Simulation summary

TaRuCoPt (Pmmm, orthorhombic)
functional: MVS
density of states within about 0.4 eV of the Fermi energy: 0.792 states/eV per atom

(11-20) Zr₃C surface (R-3m, rhombohedral), 9.7 Å thick film
functional: r2SCAN+D3(BJ)-ATM
workfunction: 3.1 eV

Mn₅BeTe₆ (Cm, monoclinic)
functional: SCAN+rVV10
remark: not the ground state
magnetic moment: 2.1 Bohr magnetons per atom

TlGaF₆ (R-3, rhombohedral), substitutional Hg on the Tl site (Hg_{Tl}), substitution level 1/4
functional: LDA
remark: doubtful: it includes the strain energy of another functional's geometry
substitutional energy: 3.4 eV

PtNi2CuAl4 (P4mm)
functional: PBEsol
C33: 199.8 GPa
C44: 106.7 GPa
ν (Hill average): 0.342
longitudinal sound velocity vl (polycrystalline): 5.563 km s⁻¹
shear sound speed (polycrystalline): 2.725 km s⁻¹
ΘD (elastic): 390.9 K

SrPtIn (Pnma, orthorhombic)
functional: TM
calculated band gap: 0.0 eV

Sc2Sb2Se3S3 (Pm)
functional: LDA
directionally averaged hole effective mass (harmonic mean): 0.422 m0

(10-10) ZrCu₂Ga surface (P6₃/mmc, hexagonal), 10.8 Å thick film
functional: HSE06
workfunction: 3.5 eV

Cd6S5Se (P2/m), neutral H interstitial, 48-atom cell, from the pure elements
functional: LDA
remark: doubtful: it includes the strain energy of another functional's geometry
defect formation enthalpy ΔHf: -0.1 eV

Rh₆Ni₅Pt₃ (Amm2, orthorhombic)
functional: r2SCAN
density of states within about 0.4 eV of the Fermi energy: 1.156 states/eV per atom
spin polarisation near the Fermi level: -25.69 %
highest spin moment of any atom: 0.968 μB

(11-20) MgCd₃SeTe₃ surface (P3m1, trigonal), 11.3 Å thick film
functional: r2SCAN
valence band maximum below the vacuum level: 5.8 eV

Rb₂K₄SbBi (P-6m2, hexagonal), substitutional Ba on the Rb site (Ba_{Rb}) (next to 3 Bi and 6 K), substitution level 1/6
functional: r2SCAN
remark: doubtful: the moment doesn't fit the electron count, so bands are partly filled on this k-mesh
total spin moment per cell: 0.750 μB
highest spin moment of any atom: 0.035 μB

Ga2TeS (C2/m), sheet, 2 layers
functional: rVV10
directionally averaged hole effective mass (harmonic mean): 1.817 m0

Sc3CoIn2 (P4/mmm)
functional: PBEsol
density of states within about 0.4 eV of the Fermi energy: 0.611 states/eV per atom
spin polarisation near the Fermi level: -5.10 %
highest spin moment of any atom: 0.840 μB

NbMo₅Ir₂ (P-4m2, tetragonal), substitutional Fe on the Mo site (Fe_{Mo}) (site 1 of 2), substitution level 1/20
functional: r2SCAN+rVV10
remark: doubtful: it includes the strain energy of another functional's geometry
substitutional energy: 0.3 eV

MoSnS4 (Pmmn)
functional: HSE06
remark: doubtful: it includes the strain energy of another functional's geometry
ΔEf: -0.3 eV/atom